With r²SCAN+U, we obtain for monoclinic SmCoB5O10 (No. 14) an oxygen 2p occupation number per atom of 4.9 and a normalized first moment of the occupied O 2p projected density of states about the VBM of -3.68 eV. With r2SCAN meta-GGA, we obtain for tetragonal Tl2SeCl2F4 (No. 139) a chlorine 3p occupation number per atom of 5.3, a normalized first moment of the occupied Cl 3p projected density of states about the VBM of -1.89 eV, a fluorine 2p occupation number per atom of 5.5 and a normalized first moment of the occupied F 2p projected density of states about the VBM of -3.65 eV. With r2SCAN meta-GGA, we obtain for orthorhombic Y6Fe2Cu (No. 71) an yttrium 4d occupation number per atom of 2.1, a band center ε_4d − EF of occupied Y states of -1.32 eV, an iron 3d occupation number per atom of 6.8, a band center ε_3d − EF of occupied Fe states of -2.21 eV, a copper 3d occupation number per atom of 9.7 and a band center ε_3d − EF of occupied Cu states of -2.86 eV. With r2SCAN meta-GGA, we obtain for rhombohedral Ti2Ni3Sn2 (No. 160) a tin 5p occupation number per atom of 3.3 and a band center ε_5p − EF of occupied Sn states of -3.67 eV.